Calculated properties

Sr2CePaP4 [P2/m] / r2SCAN+rVV10 / formation energy from the elements -1.51 eV/atom
orthorhombic Sc₂Si₃ [Fdd2, #43] / r2SCAN meta-GGA / Sc 3d orbital occupancy per atom 2.1 / normalized first moment of the occupied Sc 3d projected density of states about EF -2.17 eV / Si 3p orbital occupancy per atom 2.9 / normalized first moment of the occupied Si 3p projected density of states about EF -4.08 eV